Calculated properties

Formula; Case; Method; Remark; Result
hydroxylated monoclinic ZrO2(-111), with 4.5 bridging OH per nm²; "reaction Ru(tmm)(CO)3 → Ru(tmm)(CO)2* + CO (Ru(tmm)(CO)3 = tricarbonyl(trimethylenemethane)ruthenium) at a full inhibitor layer of butylphosphonic acid (bound by BuPO3H2 + OH* → PC4H10O3* + H2O; 4.5 per nm²), 1.33 nm² cell"; r²SCAN+rVV10; "not checked against measurements; a surface atom is drawn up, over an unknown barrier; from a constrained structure, not a true saddle; the reference layer relaxed to a lower form"; "transition-state energy (relative to the separated reactants) 7.84 eV; activation barrier (from the adsorbed state) 8.45 eV; shift of the transition-state energy by the inhibitor (inhibited less uninhibited surface, each at its best site) 7.14 eV"
bare ruthenium(0001); "reaction [C4H7O]* + Hf(NEtMe)4 → NEtMe* + [C4H7O]Hf(NEtMe)3* (Hf(NEtMe)4 = tetrakis(ethylmethylamido)hafnium) at a full inhibitor layer of butanal (bound by butanal → C4H7O* + ½ H2; 3.8 per nm²), 1.57 nm² cell"; r²SCAN+rVV10; "not checked against measurements; from a constrained structure, not a true saddle"; "transition-state energy (relative to the separated reactants) 1.15 eV; activation barrier (from the adsorbed state) 2.00 eV"
SiO₂ with an amorphous structure; reaction Si-O + H2 → Si-H + H-O of one molecule with one Si-O bond, at one 1.65 Å bond picked for a low transition state, with the attacked Si bonded to 4 O, and the leaving O to 2 Si at an angle of 157° to the bond; rev-vdW-DF2 on r²SCAN+rVV10 geometries; "barely checked against measurements; a learned potential made the glass; probably about 0.2 eV too low, to judge by coupled cluster on molecules"; "transition-state energy (relative to the free gas and the empty glass) 1.98 eV; activation barrier (from the molecule's lowest state beside the bond) 1.89 eV"
bare tungsten(110); "reaction Hf(NEtMe)4 → C12H31HfN4* + H* (by C-H scission; Hf(NEtMe)4 = tetrakis(ethylmethylamido)hafnium) at a full inhibitor layer of 3-hexyne (bound by hexyne → C6H9* + ½ H2; 3.4 per nm²), 1.48 nm² cell"; r²SCAN+rVV10; not checked against measurements; "transition-state energy (relative to the separated reactants) 1.24 eV; activation barrier (from the adsorbed state) 2.08 eV; shift of the transition-state energy by the inhibitor (inhibited less uninhibited surface, each at its best site) 4.65 eV; reaction energy (from the separated reactants to the adsorbed products) 0.44 eV"
clean TiN(100); "reaction [C5H4N]* + Ru(tmm)(CO)3 → [C5H4N]Ru(tmm)(CO)2* + CO (Ru(tmm)(CO)3 = tricarbonyl(trimethylenemethane)ruthenium) at a full inhibitor layer of pyridine (bound by pyridine → C5H4N* + ½ H2; 4.5 per nm²), less one molecule per cell,, 1.78 nm² cell"; r²SCAN+rVV10; "not checked against measurements; from a constrained structure, not a true saddle"; "transition-state energy (relative to the separated reactants) 4.25 eV; activation barrier (from the adsorbed state) 4.73 eV"
OH/NH-covered β-Si₃N₄(0001), with 6.0 OH nm⁻² and 6.0 NH nm⁻²; "reaction O-H* + MoCl5 → O-MoCl4* + HCl at a full inhibitor layer of (dimethylamino)trimethylsilane (bound by SiMe3(NMe2) + H* → SiC3H9* + C2H7N; 2.0 per nm²), less one molecule per cell,, 1.50 nm² cell"; rev-vdW-DF2//r²SCAN+rVV10; "not checked against measurements; from a constrained structure, not a true saddle; the slab has a lower form"; "transition-state energy (relative to the separated reactants) -0.04 eV; activation barrier (from the adsorbed state) 1.11 eV; shift of the transition-state energy by the inhibitor (inhibited less uninhibited surface, each at its best site) -0.26 eV"
bare copper(111); "reaction [CH3O3S]* + Ru(tmm)(CO)3 → [CH3O3S]Ru(tmm)(CO)2* + CO (Ru(tmm)(CO)3 = tricarbonyl(trimethylenemethane)ruthenium) at a full inhibitor layer of methanesulfonic acid (bound by MeSO3H → CH3SO3* + ½ H2; 5.4 per nm²), 1.48 nm² cell"; r²SCAN+rVV10; "not checked against measurements; an unconfirmed saddle; the reference layer relaxed to a lower form"; "transition-state energy (relative to the separated reactants) 1.48 eV; activation barrier (from the adsorbed state) 1.98 eV"
amorphous Al2O3 with 7.2 OH per nm²; "reaction O-[C4H12NSi]* + Mo(NtBu)2(NMe2)2 → O-Mo(NtBu)2(NMe2)* + [C4H12NSi]NMe2 (Mo(NtBu)2(NMe2)2 = bis(tert-butylimido)bis(dimethylamido)molybdenum) at a full inhibitor layer of bis(dimethylamino)dimethylsilane (bound by SiMe2(NMe2)2 + H* → SiC4H12N* + C2H7N; 1.8 per nm²), 1.11 nm² cell"; ωB97M-V//r²SCAN+rVV10; "not checked against measurements; a higher saddle may lie on the way; an unconfirmed saddle; one patch of a glass that a learned potential made; the slab has a lower form"; transition-state energy (relative to the separated reactants) 2.42 eV
bare molybdenum(110); "reaction Mo(cht)(CO)3 → Mo(cht)(CO)2* + CO* (Mo(cht)(CO)3 = tricarbonyl(cycloheptatriene)molybdenum) at a full inhibitor layer of bis(dimethylamino)dimethylsilane (bound by SiMe2(NMe2)2 → SiC6H17N2* + ½ H2; 2.0 per nm²), 1.54 nm² cell"; rev-vdW-DF2//r²SCAN+rVV10; "not checked against measurements; the inhibitors move aside, over an unknown barrier; the top may be a constrained point on the way into the layer"; "transition-state energy (relative to the separated reactants) 0.57 eV; shift of the transition-state energy by the inhibitor (inhibited less uninhibited surface, each at its best site) 5.51 eV"
amorphous InGaZnO₄ surface with an OH density of 6.9 nm⁻²; "reaction O-H* + Hf(NMe2)4 → O-Hf(NMe2)3* + HNMe2 (Hf(NMe2)4 = tetrakis(dimethylamido)hafnium) at a full inhibitor layer of (dimethylamino)trimethylsilane (bound by SiMe3(NMe2) + H* → SiC3H9* + C2H7N; 3.4 per nm²), less one molecule per cell,, 1.16 nm² cell"; rev-vdW-DF2//r²SCAN+rVV10; "not checked against measurements; one patch of a glass that a learned potential made; the slab has a lower form"; "transition-state energy (relative to the separated reactants) 0.58 eV; activation barrier (from the adsorbed state) 1.27 eV; shift of the transition-state energy by the inhibitor (inhibited less uninhibited surface, each at its best site) 2.21 eV; reaction energy (from the separated reactants to the adsorbed products) -0.06 eV; reaction energy (from the separated reactants to the separated products) -0.24 eV"
amorphous HfO2 with 6.7 OH per nm²; "reaction O-H* + HfCp(NMe2)3 → O-Hf(C5H5)(NMe2)2* + HNMe2 (HfCp(NMe2)3 = (cyclopentadienyl)tris(dimethylamido)hafnium) at a full inhibitor layer of acetylacetone (enol) (bound by Hacac + OH* → C5H7O2* + H2O; 3.3 per nm²), less one molecule per cell,, 1.19 nm² cell"; r²SCAN+rVV10; "not checked against measurements; a surface atom is drawn up, over an unknown barrier; an unconfirmed saddle; one patch of a glass that a learned potential made"; "transition-state energy (relative to the separated reactants) 0.85 eV; activation barrier (from the adsorbed state) 1.59 eV; shift of the transition-state energy by the inhibitor (inhibited less uninhibited surface, each at its best site) 2.58 eV"